Computed values

| Crystal | Space group | System | Theory | Remark | Result |
|---|---|---|---|---|---|
| Ca2AlBiO6 | P21/c | Sn substituting for Bi, 1 in 4 | HSE06 | - | calculated gap between filled and empty levels 0.341 eV; net spin moment of the cell 1 μB; largest spin moment on one atom 0.222 μB |
| monoclinic WAl5 | C2/c | Ta dopant on a W site (TaW), 1 in every 6 substituted | r2SCAN | - | lattice constant a 8.506 Å; lattice constant b 4.911 Å; lattice constant c 9.205 Å; mean distance from the doped site to its 12 nearest neighbours 2.793 Å; change in volume per atom 0.763 % |
| MgTiPd14 | P4/mmm | neutral Mg-on-Pd antisite (site 2 of 5), 32-atom cell, from the pure elements | PET-OMAD-S (machine-learned potential) | - | defect formation energy -1.91 eV |
| Ta4WMo5 | P4/mmm | - | MACE-MPA-0 (machine-learned potential) | without LO-TO splitting | top optical phonon 249 cm-1 |
| hexagonal Zr3SnTe8 | P63mc | neutral Ar interstitial defect (Ar_i), 24-atom simulation cell, with respect to the elemental phases | LAK | doubtful: it includes the strain energy of another functional's geometry | defect formation energy 1.96 eV |
| Ti5Co6Cu | Immm | (001) surface, 12.1 Å film | PBEsol | - | density of states within about 0.2 eV of the Fermi level 0.812 states/eV per atom |
| tetragonal Rh3In | I4/mmm | Zn dopant on an In site (ZnIn), 1 in every 8 substituted | r2SCAN | - | lattice constant a 3.940 Å; lattice constant c 7.672 Å; mean distance from the doped site to its 12 nearest neighbours 2.709 Å; change in volume per atom -1.178 % |
| monoclinic CuAgCdSiTe4 | C2 | - | HSEsol | doubtful: it includes the strain energy of another functional's geometry | energy of mixing from Cu2CdSiTe4 and Ag2CdSiTe4 in the I-42m structure 0.526 meV/atom |
| tetragonal BaMg2AgGa | I4mm | La dopant on a Ba site (LaBa), 1 in every 5 substituted | PBEsol | - | density of states within about 0.4 eV of the Fermi level 0.709 states/eV per atom |
| TaPtSSe3 | P3m1 | As substituting for Se (site 3 of 3), 1 in 12 | r2SCAN+D3(BJ) | - | density of states within about 0.4 eV of the Fermi level 0.469 states/eV per atom |
| tetragonal TaMo | P4mm | - | r2SCAN+SOC | - | density of states within about 0.4 eV of the Fermi level 0.676 states/eV per atom |
| triclinic ordered Mg0.5Cd0.5Te | P1 | Ag dopant on a Cd site (AgCd) (site 1 of 2), 1 in every 8 substituted | HSE06 | doubtful: it includes the strain energy of another functional's geometry | substitution energy 1.97 eV |
| Nb5Si3 | Fmmm | Pt substituting for Nb (11-fold site), 1 in 20 | rev-vdW-DF2 | - | density of states within about 0.4 eV of the Fermi level 0.448 states/eV per atom |
| monoclinic ZrTi2Nb6 | C2/m | (110) facet, thickness t = 8.3 Å | EV93 | - | work function 3.29 eV |
| hexagonal MoCo5 | P-62m | (10-10) facet, thickness t = 7.5 Å | r2SCAN+SOC | - | density of states within about 0.2 eV of the Fermi level 1.052 states/eV per atom; largest spin moment on one atom 1.865 μB; largest orbital moment on one atom, in size 0.089 μB |
| trigonal Ti6GaSn2 | P31m | - | PBEsol | - | density of states within about 0.4 eV of the Fermi level 0.961 states/eV per atom |
| In2Ga2AsSb3 | P3m1 | Se substituting for As, 1 in 4 | r2SCAN | doubtful | net spin moment of the cell 0.448 μB; largest spin moment on one atom 0.042 μB |
| tetragonal PdNiGa | P4/nmm | Zn dopant on a Ga site (ZnGa), 1 in every 8 substituted | r2SCAN | - | substitution energy 0.82 eV |
| tetragonal CrGaAl2 | I4/mmm | Ti dopant on a Cr site (TiCr), 1 in every 8 substituted | r2SCAN | doubtful | net spin moment of the cell 2.092 μB |
| trigonal Ta2WVS8 | P3m1 | - | r2SCAN+D3(BJ) | - | largest spin moment on one atom 1.122 μB |
| hexagonal IrCo6 | P-6m2 | Pd dopant on a Co site (PdCo) (site 4 of 7), 8.33% Pd-doped | r2SCAN | - | density of states within about 0.4 eV of the Fermi level 0.897 states/eV per atom; spin polarisation near the Fermi level -48.82 %; net spin moment of the cell 21.24 μB; largest spin moment on one atom 1.967 μB |
| ZrTiTe3 | P21/m | - | PET-OMat-S (machine-learned potential) | - | energy of formation -0.83 eV/atom |
| hexagonal zinc monosulfide | - | Ca dopant on a Zn site (CaZn), 1 in every 18 substituted | vdW-DF2 | - | substitution energy -2.07 eV |
| trigonal Ba3Mg5ZnSb6 | P31m | - | HSE06 | doubtful: it includes the strain energy of another functional's geometry | energy of mixing from BaZn2Sb2 and BaMg2Sb2 in the P-3m1 structure 3.412 meV/atom |
| Cs3LaI6 | P42/m | Se substituting for I (5-fold site), 1 in 24 | r2SCAN | - | net spin moment of the cell 1 μB; largest spin moment on one atom 0.671 μB |
| Heusler TiCo2Sn | Fm-3m | (110) facet, thickness t = 4.2 Å | PBEsol | - | work function 4.17 eV |
| tetragonal CoSn4 | P4/nbm | (100) facet, thickness t = 9.3 Å | HSE06 | - | calculated band gap 0.00 eV |
| Ga7AlAs8 | R3 | Si substituting for Ga (site 3 of 3), 1 in 14 | PBEsol | doubtful: the moment doesn't fit the electron count, so bands are partly filled on this k-mesh | net spin moment of the cell 0.846 μB; largest spin moment on one atom 0.072 μB |
| tetragonal Ti3Ge2 | P4/mbm | (100) facet, thickness t = 10.1 Å | WC | doubtful: it includes the strain energy of another functional's geometry | surface energy 2.51 J/m2 |
| monoclinic europium tantalate (EuTaO4) | C2/c | Cl dopant on an O site (ClO) (3-fold site), 1 in every 16 substituted | r2SCAN | - | substitution energy 1.64 eV |
| monoclinic Sc3SiTe2 | C2/m | P dopant on a Te site (PTe) (site 2 of 3), 1 in every 12 substituted | LDA | - | density of states within about 0.4 eV of the Fermi level 0.385 states/eV per atom |
| tetragonal CsF2 | I4/mmm | K dopant on a Cs site (KCs), 20% K-doped | r2SCAN+D3(BJ) | - | density of states within about 0.4 eV of the Fermi level 0.625 states/eV per atom |